Simulation summary

Formula & Case & Method & Remark & Core-level C 1s binding-energy shift (relative to C bonded to 3 C and Y in gaseous Y(MeCp)3) [eV] \\
\hline
OH-terminated α-cristobalite SiO$_2$(101) bearing 4.9 single Si–OH groups per square nanometer & C atom (in C12H14Y; bonded to 3 C and Y; one of 2 alike) of the adsorbed product of the step O-H* + Y(MeCp)3 → O-Y(MeCp)2* + MeCpH, areal coverage of 0.61 per square nanometer & PBEsol ΔSCF on r²SCAN+rVV10 geometries & not checked against measurements; the product may have lower forms & -0.30 \\